Computed values

otherwise H-terminated Si(110), reaction Si3H8(g) → Si2H5* + SiH3* (dissociative adsorption) at two bonded surface atoms (bare Si and bare Si), surface cell area 1.25 nm² by transition-state theory on HSE06-D3(BJ)//r²SCAN+rVV10 with a ωB97M-V cluster correction (remark: r2SCAN+rVV10 missed its lab check on barriers; a lower path may exist) → log₁₀ of the first-order rate constant for reaction from the adsorbed state, in s⁻¹, at 800 °C 9.7, log₁₀ of the first-order rate constant for reaction from the adsorbed state, in s⁻¹, at 1000 °C 10.2
amorphous SiO2 surface with an OH density of 4.1 nm⁻², etch step (*O)SiF3 + HF(g) + HF(g) → *OH + HF(g) + SiF4(g) (HF breaking the last Si-O back bond, with a second HF as the proton's relay; once the site has reacted with 2 HF), initial bond lengths at one Si site: Si–F 1.56, 1.57, 1.57 Å, Si–O 1.60 Å, cell area 1.45 nm² by transition-state theory on RPBE//r²SCAN+rVV10 (remark: r2SCAN+rVV10 missed its lab check on barriers; a higher saddle may lie on the way; one patch of a glass that a learned potential made; one site of one small amorphous model; the products lie above the transition state; the surface is metastable, as it has a lower form) → log10 of the first-order rate constant in s⁻¹ for reaction of the adsorbed reactant at 25 °C -5.3, log10 of the first-order rate constant in s⁻¹ for reaction of the adsorbed reactant at 250 °C 1.6